Computed values

[PBEsol] AgCuAl4 [Cmme]: cell volume per atom = 16.0 Å3/atom